Computed values

At the r²SCAN level, Mn on Cu's site at the coherent twin boundary on (111) in Cu [Fm-3m] shows a net atomic charge of Mn from Bader analysis, site nearest the fault plane of 0.70 e, a distance between manganese and its closest atom, for Mn on the site nearest the fault plane of 2.556 Å, a Bader charge on Mn in the bulk-like region far from the fault of 0.70 e, a distance between Mn and its closest neighboring atom, far from the fault of 2.555 Å and a relaxation volume far from the fault of 3.5 Å^3.

According to r²SCAN, migration of the Mn interstitial in WC (tungsten carbide) [P-6m2, hexagonal] has a Bader charge on Mn in the most stable configuration of 0.07 e, a magnetic moment of the manganese atom in the minimum-energy configuration of 0.0 Bohr magnetons, a defect relaxation volume in the ground state of 14.3 Å^3, a shortest Mn–C interatomic distance in the most stable configuration of 1.86 Å and a shortest Mn–W interatomic distance in the most stable configuration of 2.32 Å.

At the r²SCAN level, migration of the Mn interstitial in TiSi2 (titanium disilicide) [Fddd, orthorhombic] (c > b > a) shows a Bader charge on Mn in the most stable configuration of -1.29 e, a magnetic moment of the manganese atom in the minimum-energy configuration of 0.0 Bohr magnetons, a defect relaxation volume in the ground state of 18.2 Å^3, a shortest Mn–Si interatomic distance in the most stable configuration of 2.08 Å and a shortest Mn–Ti interatomic distance in the most stable configuration of 2.41 Å.

According to rev-vdW-DF2, one Mn atom on free-standing monolayer 1H-NbS2 with one S vacancy in the upper face (where it lands from below) has a Bader charge on the Mn atom of 0.80 e, a Hirshfeld atomic spin moment, Mn of 3.27 Bohr magnetons, a N↑ − N↓ of 3.97 Bohr magnetons, a nearest-neighbour Mn–S distance of 2.21 Å and a nearest-neighbour Mn–Nb distance of 2.84 Å.

At the r²SCAN level, the Mn(Ta) defect in Ta2N (ditantalum nitride) [P-31m, trigonal] shows a Bader charge on Mn of 0.67 e, a local magnetic moment on Mn of 3.58 Bohr magnetons, a trace of the relaxation volume tensor of -1.8 Å^3 and a shortest Mn-N interatomic distance of 2.19 Å.

At the r²SCAN level, the Mn(i) defect in ZrN (zirconium mononitride) [Fm-3m, cubic] shows a Bader charge on Mn of 0.35 e, a local magnetic moment on Mn of 0.0 Bohr magnetons, a trace of the relaxation volume tensor of 16.1 Å^3, a shortest Mn-N interatomic distance of 1.93 Å and a shortest Mn-Zr interatomic distance of 2.04 Å.

At the r²SCAN level, Mn substituting for Cd at an intrinsic stacking fault (ISF) on (111) in CdTe (cadmium telluride) [F-43m, cubic] (net charge 0 e) shows a net atomic charge of Mn from Bader analysis, site nearest the fault plane of 0.99 e, a distance between manganese and its closest atom, for Mn on the site nearest the fault plane of 2.754 Å, a Bader charge on Mn in the bulk-like region far from the fault of 0.99 e, a distance between Mn and its closest neighboring atom, far from the fault of 2.751 Å and a relaxation volume far from the fault of -7.6 Å^3.

At the r2SCAN+rVV10 level, single Mn atom on free-standing graphene with a six-atom vacancy (one ring removed) whose 6 edge atoms are each terminated by one F (as adsorbed) shows a Bader charge on the Mn atom of 0.69 e, a Hirshfeld atomic spin moment, Mn of 5.28 Bohr magnetons, a N↑ − N↓ of 5 Bohr magnetons and a nearest-neighbour Mn–C distance of 2.11 Å.

According to r2SCAN+rVV10, one Mn atom on free-standing monolayer 1T-HfS2 with one S vacancy in the upper face (where it lands from below) has a Bader charge on the Mn atom of 0.52 e, a nearest-neighbour Mn–S distance of 2.23 Å and a nearest-neighbour Mn–Hf distance of 2.81 Å.

At the r²SCAN level, vacancy-mediated Mn diffusion in NiAl (nickel monoaluminide) [Pm-3m, cubic] (Al-site substitutional–vacancy pair, vacancy also on the Al site) shows a q_Bader(Mn) at the transition state of 0.80 e, a μ(Mn) at the transition state of 4.03 Bohr magnetons, a relaxation volume ΔV_rel at the transition state of 1.2 Å^3 and a minimum Mn-Ni distance at the transition state of 2.35 Å.

At the r²SCAN level, interstitial Mn in amorphous SiO2 (total charge 0, sample mean over the set of cells) (remark: a learned potential made the glass) shows a Bader charge of Mn at the transition state of migration of 0.74 e, a M_tot (migration transition state) of 5 Bohr magnetons, a first-neighbor distance of Mn at the saddle point for migration of 2.14 Å and a strain energy of the glass at the transition state of migration of 2.66 eV.

According to r2SCAN+rVV10, one Mn atom on a free-standing InSe monolayer missing one Se atom from its upper face (in its adsorbed configuration, reached from the upper face) has a Bader charge on the Mn atom of 0.70 e, a Hirshfeld atomic spin moment, Mn of 3.99 Bohr magnetons, a N↑ − N↓ of 3 Bohr magnetons, a nearest-neighbour Mn–Se distance of 2.44 Å and a nearest-neighbour Mn–In distance of 2.65 Å.

At the r2SCAN+rVV10 level, Mn single atom on pristine 1T-phase TiS2 monolayer, free-standing (as adsorbed) shows a Bader charge on the Mn atom of 1.17 e, a nearest-neighbour Mn–S distance of 2.26 Å and a nearest-neighbour Mn–Ti distance of 3.14 Å.

According to r²SCAN, the Mn(i) defect in TiN (titanium mononitride) [Fm-3m, cubic] has a Bader charge on Mn of 0.55 e, a local magnetic moment on Mn of 0.0 Bohr magnetons, a trace of the relaxation volume tensor of 16.7 Å^3, a shortest Mn-N interatomic distance of 1.84 Å and a shortest Mn-Ti interatomic distance of 1.90 Å.

At the r²SCAN level, substitutional Mn solute on the Pt site at a coherent (111) twin boundary in Pt (platinum) [Fm-3m, cubic] shows a net atomic charge of Mn from Bader analysis, site nearest the fault plane of 1.12 e, a distance between manganese and its closest atom, for Mn on the site nearest the fault plane of 2.762 Å, a Bader charge on Mn in the bulk-like region far from the fault of 1.13 e, a distance between Mn and its closest neighboring atom, far from the fault of 2.751 Å and a relaxation volume far from the fault of -1.1 Å^3.

According to rev-vdW-DF2, one Mn atom on free-standing monolayer 1H-TaS2 with one S vacancy in the upper face (where it lands from below) has a Bader charge on the Mn atom of 0.73 e, a Hirshfeld atomic spin moment, Mn of 3.18 Bohr magnetons, a N↑ − N↓ of 3.85 Bohr magnetons, a nearest-neighbour Mn–S distance of 2.21 Å and a nearest-neighbour Mn–Ta distance of 2.79 Å.

According to r2SCAN+rVV10, one Mn atom on free-standing monolayer 1H-WSe2 with a vacancy of one W and all its six Se neighbours (where it lands) has a Bader charge on the Mn atom of 0.61 e, a Hirshfeld atomic spin moment, Mn of 4.51 Bohr magnetons, a N↑ − N↓ of 1 Bohr magnetons and a nearest-neighbour Mn–W distance of 3.06 Å.

According to r²SCAN, migration of the Mn interstitial in NiSi (nickel monosilicide) [Pnma, orthorhombic] (b is the shortest and c the longest lattice vector) has a Bader charge on Mn in the most stable configuration of 0.14 e, a magnetic moment of the manganese atom in the minimum-energy configuration of 1.57 Bohr magnetons, a defect relaxation volume in the ground state of 14.4 Å^3, a shortest Mn–Si interatomic distance in the most stable configuration of 2.31 Å and a shortest Mn–Ni interatomic distance in the most stable configuration of 2.48 Å.

At the r2SCAN+rVV10 level, one Mn atom on free-standing monolayer 1H-MoTe2 with O in place of one Te of the upper face (where it lands from above) shows a Bader charge on the Mn atom of 0.77 e, a Hirshfeld atomic spin moment, Mn of 5.16 Bohr magnetons, a N↑ − N↓ of 5 Bohr magnetons, a nearest-neighbour Mn–O distance of 2.00 Å, a nearest-neighbour Mn–Te distance of 2.92 Å and a nearest-neighbour Mn–Mo distance of 2.93 Å.

At the r2SCAN+rVV10 level, one Mn atom on suspended single-layer 1T-ZrS2 with a closest-spaced pair of V_S, one per face (as adsorbed) shows a Bader charge on the Mn atom of 0.22 e, a nearest-neighbour Mn–S distance of 2.32 Å and a nearest-neighbour Mn–Zr distance of 2.85 Å.

At the r²SCAN level, interstitial Mn in CoSi2 [Fm-3m] shows a Bader charge on Mn of 0.47 e, a local magnetic moment on Mn of 2.31 Bohr magnetons, a trace of the relaxation volume tensor of 6.1 Å^3, a shortest Mn-Si interatomic distance of 2.45 Å and a shortest Mn-Co interatomic distance of 2.58 Å.

At the r²SCAN level, Mn substituting for Ag at an intrinsic stacking fault (ISF) on (111) in Ag (elemental silver) [Fm-3m, cubic] shows a net atomic charge of Mn from Bader analysis, site nearest the fault plane of 0.81 e, a distance between manganese and its closest atom, for Mn on the site nearest the fault plane of 2.888 Å, a Bader charge on Mn in the bulk-like region far from the fault of 0.81 e, a distance between Mn and its closest neighboring atom, far from the fault of 2.887 Å and a relaxation volume far from the fault of -1.1 Å^3.

At the r²SCAN level, the Mn(i) defect in Mo2N (dimolybdenum nitride) [I41/amd, tetragonal] shows a Bader charge on Mn of -0.20 e, a local magnetic moment on Mn of 0.0 Bohr magnetons, a trace of the relaxation volume tensor of 15.0 Å^3, a shortest Mn-N interatomic distance of 2.03 Å and a shortest Mn-Mo interatomic distance of 2.13 Å.

At the r2SCAN+rVV10 level, one Mn atom on free-standing monolayer 1T-PtSe2 with one Se vacancy in the upper face (where it lands from above) shows a Bader charge on the Mn atom of 0.95 e, a Hirshfeld atomic spin moment, Mn of 4.09 Bohr magnetons, a N↑ − N↓ of 3 Bohr magnetons and a nearest-neighbour Mn–Pt distance of 2.47 Å.